formula; theory; height h of I above the top atoms of the bare surface [Å]; I displacement from the ideal lattice site [Å]; shortest I–Al distance [Å]; shortest I–Ni distance [Å]; Bader charge on I [e]; maximum relaxation distance of any host atom [Å]
I substituting for one Ni atom at a depth of 4.2 Å in Al/Ni-terminated NiAl(110); rev-vdW-DF2; -3.92; 0.24; 2.68; 2.76; -1.12; 0.49